Task: estimate the HISS result for Au substituting for Sn (Au_Sn) in cubic Ti₃Sn (space group Pm3̄m) (1 in 8).
Answer: D(E) averaged from about 0.4 eV below to about 0.4 eV above EF 0.806 states/eV per atom

Task: estimate the GGA-PBEsol result for Ni substituting for Co in ZrCo4Pd (space group F-43m) (1 in 16).
Answer: D(E) averaged from about 0.4 eV below to about 0.4 eV above EF 1.276 states/eV per atom, near-EF spin polarization -65.07 %, total magnetization of the cell 20.88 μ_B and maximum site-projected spin moment 1.488 μ_B

Task: estimate the GGA-PBEsol result for Fe4Co5Ni7 (space group P2/m).
Answer: D(E) averaged from about 0.4 eV below to about 0.4 eV above EF 0.925 states/eV per atom, near-EF spin polarization -45.04 % and maximum site-projected spin moment 2.735 μ_B

Q: What does r²SCAN+SOC give for Ga substituting for Al (Ga_Al) (site 1 of 2) in tetragonal CuAl₃ (space group I4/mmm) (1 in 24)?
A: The D(E) averaged from about 0.4 eV below to about 0.4 eV above EF is 0.350 states/eV per atom.

Q: What does vdW-DF-C09 give for Au2Zn3Sn2 (space group P63/mmc)?
A: The D(E) averaged from about 0.4 eV below to about 0.4 eV above EF is 0.320 states/eV per atom.

Task: estimate the HSE03 result for a neutral Mo-on-Ta antisite (Mo_Ta) in monoclinic Zr₂Ta₂MoC₅ (space group C2/m) (30-atom cell).
Answer: D(E) averaged from about 0.4 eV below to about 0.4 eV above EF 0.227 states/eV per atom

Task: estimate the HSE result for a neutral Pt monovacancy (V_Pt) in triclinic MgPt₂Pd₈ (space group P1̄) (33-atom cell).
Answer: D(E) averaged from about 0.4 eV below to about 0.4 eV above EF 0.903 states/eV per atom

Task: estimate the WC result for a neutral Ne interstitial defect (Neᵢ) in hexagonal IrZnIn₂ (space group P6₃/mmc) (32-atom cell).
Answer: D(E) averaged from about 0.4 eV below to about 0.4 eV above EF 0.241 states/eV per atom

Task: estimate the LDA result for tetragonal Zr₈Ga₂BC (space group P422).
Answer: D(E) averaged from about 0.4 eV below to about 0.4 eV above EF 0.941 states/eV per atom and formation energy referenced to the P4/mcc phases of Zr₄GaB and Zr₄GaC 2.525 meV atom⁻¹

Task: estimate the HSE12 result for neutral interstitial Pt (Ptᵢ) in tetragonal La₂ScPt₃Si₄ (space group P4̄m2) (30-atom cell).
Answer: D(E) averaged from about 0.4 eV below to about 0.4 eV above EF 0.290 states/eV per atom

Task: estimate the r²SCAN result for Pb substituting for Mo (Pb_Mo) in hexagonal TiWMo₂Co₁₂ (space group P6̄m2) (1 in 6).
Answer: D(E) averaged from about 0.4 eV below to about 0.4 eV above EF 0.897 states/eV per atom

Task: estimate the HSE result for Sn substituting for Al (Sn_Al) (9-fold site) in orthorhombic PdAl₃ (space group Pnma) (1 in 24).
Answer: D(E) averaged from about 0.4 eV below to about 0.4 eV above EF 0.219 states/eV per atom

Q: What does GGA-PBEsol give for Sb substituting for Ge (Sb_Ge) in rhombohedral Co₄Ga₃Ge (space group R3) (1 in 4)?
A: The D(E) averaged from about 0.4 eV below to about 0.4 eV above EF is 0.859 states/eV per atom, the near-EF spin polarization is -29.80 % and the maximum site-projected spin moment is 0.659 μ_B.

Q: What does HSEsol give for a neutral Al monovacancy (V_Al) (next to 8 Al, 3 Nb and 1 W) in orthorhombic TiNb₂WAl₁₂ (space group Cmm2) (48-atom cell)?
A: The D(E) averaged from about 0.4 eV below to about 0.4 eV above EF is 0.221 states/eV per atom.

Q: What does LDA give for Y substituting for Sc (Y_Sc) in tetragonal ScNi₄As₂ (space group P4₂/mnm) (1 in 4)?
A: The D(E) averaged from about 0.4 eV below to about 0.4 eV above EF is 0.738 states/eV per atom.

Task: estimate the r²SCAN+SOC result for hexagonal YCu₃Al₂ (space group P6/mmm).
Answer: D(E) averaged from about 0.4 eV below to about 0.4 eV above EF 0.421 states/eV per atom